Simulation summary

Formula & Method & Remark & Result \\
\hline
Al$_{0.4375}$Ga$_{0.5625}$As$_{0.9375}$Sb$_{0.0625}$/GaAs heterojunction, (001) orientation, at the in-plane lattice constant of GaAs & HSE06 + spin-orbit coupling & - & electron barrier from the first layer into the second -0.342 eV; hole barrier from the first layer into the second -0.119 eV; theoretical first layer's gap 1.765 eV; theoretical second layer's gap 1.304 eV \\
PbHf$_{0.25}$Ti$_{0.75}$O$_{3}$/LaAl$_{0.25}$Sc$_{0.75}$O$_{3}$ heterojunction, (001) orientation, at the in-plane lattice constant of LaAl$_{0.25}$Sc$_{0.75}$O$_{3}$ & a dielectric-dependent hybrid + spin-orbit coupling & this method failed a lab check: barrier for electrons & electron barrier from the first layer into the second 2.855 eV \\
AlN/In$_{0.0625}$Ga$_{0.9375}$N heterojunction, (0001) orientation, at the in-plane lattice constant of In$_{0.1875}$Al$_{0.8125}$N & HSE06 + spin-orbit coupling & - & electron barrier from the first layer into the second -1.549 eV; theoretical first layer's gap 5.067 eV; theoretical second layer's gap 2.972 eV \\
AlN/In$_{0.125}$Al$_{0.875}$N heterojunction, (0001) orientation, at the in-plane lattice constant of AlN & HSE06 + spin-orbit coupling & - & electron barrier from the first layer into the second -0.892 eV; theoretical first layer's gap 5.636 eV; theoretical second layer's gap 4.462 eV \\
GaAs/Al0.8125Ga0.1875P on GaAs(001) & HSE06 + spin-orbit coupling & - & electron barrier from the first layer into the second -0.240 eV; hole barrier from the first layer into the second 0.789 eV; theoretical first layer's gap 1.304 eV; theoretical second layer's gap 1.853 eV \\
AlSb/In$_{0.1875}$Al$_{0.8125}$Sb heterojunction, (001) orientation, at the in-plane lattice constant of GaSb & HSE06 + spin-orbit coupling & - & electron barrier from the first layer into the second -0.007 eV; hole barrier from the first layer into the second -0.141 eV; theoretical first layer's gap 1.456 eV; theoretical second layer's gap 1.307 eV \\
Al0.4375Ga0.5625As0.6875P0.3125/In0.625Al0.375P on GaAs(001) & HSE06 + spin-orbit coupling & - & electron barrier from the first layer into the second 0.018 eV; hole barrier from the first layer into the second 0.285 eV; theoretical first layer's gap 1.882 eV; theoretical second layer's gap 2.185 eV \\
Zn$_{0.5}$Cd$_{0.375}$Mg$_{0.125}$S/Zn$_{0.0625}$Mg$_{0.9375}$S heterojunction, (001) orientation, at the in-plane lattice constant of GaAs & HSE06 + spin-orbit coupling & - & electron barrier from the first layer into the second 0.749 eV; hole barrier from the first layer into the second 0.834 eV; theoretical first layer's gap 2.800 eV; theoretical second layer's gap 4.382 eV \\